[r2SCAN+rVV10] monoclinic MoO2(TeO3) (P2_1/c): Pugh's ratio B/G = 2.67, longitudinal speed of sound = 3.31 km s⁻¹, shear-wave speed cs = 1.65 km s⁻¹, mean sound velocity vm = 1.86 km s⁻¹, θD = 232 K, minimum lattice thermal conductivity κ_min = 0.65 W/m·K